* cinnabar-type HgSe: r2SCAN+rVV10 density 8.89 g/cm³, E_compound − E_competing phases -157 meV per atom, E_coh per atom 1.98 eV/atom [experiment: HgSe (F-43m): cohesive energy 1.82 eV per atom (298 K); HgSe (tiemannite, F-43m): density 8.239 g/cm³ (calculated from X-ray cell)]
* tetragonal AuI (space group P4_2/ncm, No. 138): r2SCAN+rVV10 magnetic moment 0.00 μB/atom
* tetragonal Al2TeS4 (space group P4_2/mnm, No. 136): r2SCAN, of the electrons alone, at long wavelengths birefringence 0.422, index of refraction (n) 2.541
* SnTe (space group R-3m): vdW-DF-cx density 6.36 g/cm³, E_compound − E_competing phases 74 meV per atom, DOS at the Fermi level 0.08 per eV per atom [experiment: SnTe (cubic, Fm-3m): density 6.445 g/cm³ (298 K)]
* tetragonal HfCu2Si2 (space group I4/mmm, No. 139): DFT-r2SCAN formation enthalpy -0.40 eV/atom
* tetragonal PaPt2 (space group I4/mmm, No. 139): DFT-r2SCAN density 17.43 g/cm³, E_compound − E_competing phases -71 meV per atom, E_coh per atom 7.07 eV/atom, DOS at the Fermi level 0.69 per eV per atom
* orthorhombic IrGeP (space group Pmn2_1, No. 31): r2SCAN+rVV10 (remark: without LO-TO splitting) maximum zone-center phonon frequency (no LO-TO splitting) 462 cm⁻¹
* monoclinic Sn3BrF5 (space group P2_1/c, No. 14): DFT-HSE06 theoretical smallest direct gap 3.97 eV
* cubic AuSnBi (space group F-43m, No. 216): DFT-r2SCAN magnetic moment 0.00 μB/atom
* tetragonal CeGeO4 (space group I4_1/amd, No. 141): DFT-r2SCAN ε_∞ 5.35, frequency of the lowest Γ-point optical mode 95 cm⁻¹, highest phonon frequency at Γ with the non-analytical term correction 827 cm⁻¹, mean infrared-active phonon frequency 204 cm⁻¹
* orthorhombic CaPdCd2 (space group Cmcm, No. 63): DFT-r2SCAN width of the spectral range with hyperbolic behavior 0.00 eV, chroma 18, CIE L* 87, a* (+ red, − green) -1, b* value 18, smallest principal value of ħω_p 4.22 eV
* cubic Sc2MgRu (space group Fm-3m, No. 225): DFT-r2SCAN magnetic moment 0.00 μB/atom
* AlB2-type TiB2: PBEsol, quasi-harmonic to first order mean linear thermal expansivity at room temperature calculated with the PBEsol functional 4.8 ×10⁻⁶ K⁻¹, average linear thermal expansion coefficient from 300 to 1000 K calculated with PBEsol 6.9 ×10⁻⁶ K⁻¹, mode-averaged Grüneisen parameter at room temperature calculated with the PBEsol functional 1.29 [experiment: linear thermal expansion coefficient 8.1 10⁻⁶/K (commercial ceramic)]
* trigonal Al3AsO6 (space group P-3, No. 147): r2SCAN+D4 static k value 7.8
* CsLiHf2S5 (space group Cmcm): r2SCAN+rVV10 density 4.91 g/cm³, E_compound − E_competing phases 29 meV per atom, E_coh per atom 5.23 eV/atom
* trigonal LiMoSbO6 (space group P3, No. 143): the learned potential PET-MAD, at its own relaxed structure and not DFT's MLIP-relaxed volume 12.23 Å^3/atom, formation energy ΔE_f with structures relaxed and evaluated by a machine-learned interatomic potential -1.782 eV/atom, energy relative to competing phases from a machine-learning potential at its own optimized geometries 161 meV per atom